Calculated properties

| crystal | case | method | remark | result |
|---|---|---|---|---|
| amorphous HfO2 between TiN(001) electrodes | O atom (bonded to 3 Hf at 1.99 to 2.31 Å; 2.7 Å from the defect's centre; 4.0 Å into the amorphous HfO2 from the electrode's outer plane) at interstitial O (1.9 Å into the amorphous HfO2 from the electrode's outer plane) in a stack | r2SCAN | one small model of the interface; the stack has a lower, rebuilt form; includes a wider rearrangement of the stack; atoms move off their sites | ground-state net Bader charge on the oxygen atom -1.31 e; number of screening electrons drawn onto the core-hole atom in states within roughly 1 eV of the Fermi energy 0.00 |
| In-Ga-O in the amorphous phase (In:Ga at. ratio 2:1) | O atom (bonded to 4 In; 3.12 Å from the defect) at interstitial H (charge +1; as a hydroxyl; nearest metals In at 2.6 Å, In at 2.6 Å, In at 2.8 Å, Ga at 2.8 Å and Ga at 3.0 Å) | HSE06 on r2SCAN geometries | such values missed their lab check; a learned potential made the glass | ¹⁷O QCC (C_Q) -2.23 MHz |
| Ta-site Sn in amorphous Ta4N | mean over sites | r2SCAN | not checked against measurements; a learned potential made the glass; other atoms move most in some hops; some hops don't start from their lowest state; some hops differ from the host atom's; only 2 sites gave a value; sites were chosen for an easy hop of the host's atom | excess activation energy of vacancy-mediated hopping over Ta's own (hop barrier difference less vacancy binding) -0.32 eV |
| reaction WCl6(g) + 3 chd(g) → W(s) + 3 C6H6(g) + 6 HCl(g) | chd: 1,3-cyclohexadiene | optB88-vdW//rev-vdW-DF2 | this method missed its lab check, putting depositions too far uphill | electronic contribution to the reaction energy 1.01 eV; Δ_rG at 200 °C, p_i = 1 bar for every gas -2.77 eV; Δ_rG at 300 °C, p_i = 1 bar for every gas -3.43 eV; Δ_rG at 400 °C, p_i = 1 bar for every gas -4.10 eV |